{"formula": "the reaction RuCp2* + O* → Ru(Cp)* + cyclo[CH(O)CHCHCHCH]* on Ru(0001) precovered with 5.0 O per nm²", "case": "1.59 nm² cell", "xc": "harmonic transition-state theory on r²SCAN+rVV10//rev-vdW-DF2", "remark": "the same calculation in rev-vdW-DF2 missed its lab check on clean surfaces' barriers; a lower path, on which other bonds change too, may exist; the barrier may be too low, as DFT didn't follow the whole path; only an estimate, as no saddle converged; may be too fast, as any rise to the separated fragments isn't counted", "log10 of the forward rate constant in s⁻¹ (200 °C, per site at unit coverages)": -8.4, "log10 of the forward rate constant in s⁻¹ (300 °C, per site at unit coverages)": -4.7, "log10 of the forward rate constant in s⁻¹ (400 °C, per site at unit coverages)": -2.0}
{"formula": "the reaction MoF2* → MoF* + F* on Mo(110) precovered with 3.6 F per nm²", "case": "1.12 nm² cell", "xc": "harmonic transition-state theory on rev-vdW-DF2", "remark": "this method missed its lab check on clean surfaces' barriers", "log10 of the forward rate constant in s⁻¹ (200 °C)": 2.7, "log10 of the forward rate constant in s⁻¹ (300 °C)": 4.5, "log10 of the forward rate constant in s⁻¹ (400 °C)": 5.8, "log10 of the backward rate constant in s⁻¹ (300 °C, per site at unit coverages)": 5.7}